DFT results

crystal; symmetry; case; functional; remark; result
SnSe; P3m1; +2.4% biaxial strain in the (0001) plane; rVV10; doubtful: it relaxed to a cell whose proportions differ from the given one's by over 8%; lowest optical phonon at the zone centre (negative if imaginary) 123.6 cm⁻¹
monoclinic CdAg₂SiSeTe₃; Cm, no. 8; -; DFT (PBEsol); -; lowest optical phonon at the zone centre (negative if imaginary) 27.36 cm⁻¹
hexagonal Ni₆Ge₂Si; P6̄2m, no. 189; -; DFT (PBEsol); -; "lowest optical phonon at the zone centre (negative if imaginary) 117.5 cm⁻¹; resistivity from phonons at 300 K (in the basal plane) 20.08 μΩ cm; resistivity from phonons at 300 K (along c) 13.60 μΩ cm; electron-phonon coupling constant λ 0.239; electrons' mean free path at 300 K 9.538 nm"
tetragonal PbMg₂SiSb₄; I4̄, no. 82; (001) in-plane biaxial strain of -0.8%; PET-MAD-S 1.6+D3(BJ) (machine-learned potential); -; lowest optical phonon at the zone centre (negative if imaginary) 41.34 cm⁻¹
beta-HfMo2O8; C2/c; +2% biaxial strain in the (001) plane; DFT (r2SCAN); -; lowest optical phonon at the zone centre (negative if imaginary) 66.70 cm⁻¹
rhombohedral Cu₃Mg₂As; R3̄m, no. 166; -; DFT (r2SCAN); -; lowest optical phonon at the zone centre (negative if imaginary) 87.57 cm⁻¹
tetragonal BiCa₄Te₂Br; I4/mmm, no. 139; -; DFT (LDA); -; lowest optical phonon at the zone centre (negative if imaginary) 52.92 cm⁻¹
orthorhombic Pd₅Mo; Cmmm, no. 65; -; hybrid DFT (HSE06); -; lowest optical phonon at the zone centre (negative if imaginary) 108.1 cm⁻¹
rhombohedral V₂BaAs₂O₁₁; R3̄m, no. 166; -; MACE-MPA-0 (machine-learned potential); -; lowest optical phonon at the zone centre (negative if imaginary) -344.8 cm⁻¹
monoclinic VCa₂AsO₇; Cm, no. 8; +1% uniaxial strain parallel to [100]; DFT (PBEsol); -; "lowest optical phonon at the zone centre (negative if imaginary) 108.6 cm⁻¹; mean electronic relative permittivity 3.399; long-wavelength refractive index (mean over directions) 1.843"
CdAs2; I4122; -4.5% biaxial strain in the (110) plane; DFT (LDA); -; lowest optical phonon at the zone centre (negative if imaginary) 40.15 cm⁻¹
hexagonal AgRbTe; P6̄m2, no. 187; -; PET-OMAD-S (machine-learned potential); -; lowest optical phonon at the zone centre (negative if imaginary) 57.87 cm⁻¹